* 4H-SiC, scandium–scandium defect pair (ScSi–ScSi), 4H polytype, charge -1, spin 1/2, on the quasi-cubic site of Si and the quasi-cubic site of Si, about C1 symmetry, nucleus: C with 2 Si at 1.81 to 1.82 Å and 2 Sc at 2.09 to 2.12 Å, with the most spin: DD-PBE0 on HSE06 geometries isotropic ¹³C hyperfine coupling a 33.1 MHz, axial ¹³C hyperfine coupling b (A∥ = a + 2b) 49.0 MHz, net spin on the atom (in its Voronoi cell) 0.527 electrons